Calculated properties

formula  case  functional  result
the reaction Mo(OH)* → MoO* + H* on Si-terminated tetragonal MoSi2(112)  -  rev-vdW-DF2  O-H distance in the transition state (breaking bond) 1.39 Å; magnitude of the transition state's imaginary frequency (rigid slab) 1427 cm-1; net Bader charge on the adsorbate in the transition state 0.06 e; zero-point correction to the forward barrier -0.12 eV
the reaction CH3CH2OH* → CH3CH2O* + H* on Ru(0001) precovered with 1.3 PhEt per nm²  1.59 nm² cell, PhEt: ethylbenzene  rev-vdW-DF2  O-H distance in the transition state (breaking bond) 1.42 Å; magnitude of the transition state's imaginary frequency (rigid slab) 1165 cm-1; net Bader charge on the adsorbate in the transition state -0.40 e; zero-point correction to the forward barrier -0.24 eV
the reaction CH3CH(CH3)OH* → CH3CH(CH3)O* + H* on Mo(110)  -  rev-vdW-DF2  O-H distance in the transition state (breaking bond) 1.18 Å; magnitude of the transition state's imaginary frequency (rigid slab) 1031 cm-1; net Bader charge on the adsorbate in the transition state -0.37 e; zero-point correction to the forward barrier -0.18 eV
reaction OH* → H* + O* on N-terminated ε-TaN(10-11)  -  rev-vdW-DF2  O-H distance in the transition state (breaking bond) 1.29 Å; magnitude of the transition state's imaginary frequency (rigid slab) 1484 cm-1; net Bader charge on the adsorbate in the transition state -0.65 e; zero-point correction to the forward barrier -0.14 eV
the reaction H2O* + Cl* → HCl* + OH* on Mo/N-terminated β-Mo2N(001)  -  rev-vdW-DF2  O-H distance in the transition state (breaking bond) 3.76 Å; H-Cl distance in the transition state (forming bond) 1.31 Å; magnitude of the transition state's imaginary frequency (rigid slab) 158 cm-1; net Bader charge on the adsorbate in the transition state -0.55 e; zero-point correction to the forward barrier -0.13 eV
the reaction COH* → CO* + H* on Al-terminated RuAl(100)  -  rev-vdW-DF2  O-H distance in the transition state (breaking bond) 1.29 Å; magnitude of the transition state's imaginary frequency (rigid slab) 1354 cm-1; net Bader charge on the adsorbate in the transition state -2.30 e; zero-point correction to the forward barrier -0.16 eV
reaction Hdmap* → dmap* + H* on Ni(111)  Hdmap: 1-dimethylamino-2-propanol, dmap: 1-dimethylamino-2-propoxide  rev-vdW-DF2  O-H distance in the transition state (breaking bond) 1.43 Å; magnitude of the transition state's imaginary frequency (rigid slab) 1039 cm-1; net Bader charge on the adsorbate in the transition state -0.30 e; zero-point correction to the forward barrier -0.20 eV
reaction CH₃CH₂OH* + Br* → CH₃CH₂O* + HBr* on the W(110) surface  -  rev-vdW-DF2  O-H distance in the transition state (breaking bond) 3.48 Å; H-Br distance in the transition state (forming bond) 1.47 Å; magnitude of the transition state's imaginary frequency (rigid slab) 121 cm-1; net Bader charge on the adsorbate in the transition state -0.65 e; zero-point correction to the forward barrier -0.15 eV